First-principles data

Compound & Symmetry & Functional & Result \\
\hline
BaPd2CSe & P4mm & PBE & D(E) averaged from about 0.2 eV below to about 0.2 eV above EF 0.360 states/eV per atom \\
Mn2SbAs & P-6m2 & r2SCAN & D(E) averaged from about 0.2 eV below to about 0.2 eV above EF 0.491 states/eV per atom; average Fermi velocity 4.838 10⁵ m/s; spin polarization ratio near the Fermi energy 10.13 %; maximum atom-resolved spin moment 3.361 μB \\